First-principles data

Task: estimate the r2SCAN meta-GGA result for TaCsCl6 [R-3, No. 148].
Answer: formation energy from the elements -1.84 eV atom⁻¹
Experiment gives TaCsCl6 (phase not stated) a formation enthalpy of -1410 kJ/mol, or -1.8267 eV/atom (single crystal, 298 K).

Q: What does TASK give for Cd3BeS4 [I-42m, No. 121] (+1% uniaxial strain parallel to [110])?
A: The calculated electronic band gap is 3.14 eV.

Task: estimate the DFT-LDA result for PtS2Cl6 [P-1] (at 4 GPa).
Answer: conduction-band effective mass 0.57 m₀

Task: estimate the PBEsol+DMFT result for TiAu2In [P4/mmm].
Answer: largest persistent d-electron local moment in the paramagnet 0.545 Bohr magnetons, maximum equal-time d-shell moment 1.713 Bohr magnetons and quasiparticle mass enhancement factor m*/m_b 1.507

Task: estimate the DFT (PBEsol) result for LiCo2Si [Fm-3m, No. 225].
Answer: average volume per atom 9.9 Å3/atom

Task: estimate the HSE06 hybrid DFT result for Ru2Sb3 [R-3c, No. 167].
Answer: formation energy from the elements -0.24 eV atom⁻¹

Q: What does r²SCAN+D3(BJ) give for C18H10Cl2O2Se2 [P21/c, No. 14] (remark: doubtful)?
A: The directionally averaged hole effective mass (harmonic mean) is 1.904 m₀.

Q: What does HSE06 hybrid DFT give for CuCrNb4B4 [P4/m, No. 83]?
A: The calculated electronic band gap is 0.00 eV.

Task: estimate the PET-OMat-S+D3(BJ) (machine-learned potential) result for AsSbSeTe2 [R3m].
Answer: average volume per atom 27.6 Å3/atom

Task: estimate the r2SCAN meta-GGA result for Zn2BaAs2 [P-3m1, No. 164].
Answer: a-axis lattice constant 4.282 Å, lattice parameter c 7.595 Å, crystallographic density D_x 5.754 g/cc, mean distance to the closest neighbouring atom 2.711 Å, shortest Zn nearest-neighbour distance 2.568 Å and longest Zn bond length in the first coordination shell 2.585 Å

Q: What does DFT (PBEsol) give for CuCoRhTi [F-43m, No. 216]?
A: The formation energy from the elements is -0.31 eV atom⁻¹.

Task: estimate the r2SCAN meta-GGA result for ordered K1.5Na0.5AuAs [Pm, No. 6] (2 GPa).
Answer: calculated electronic band gap 1.06 eV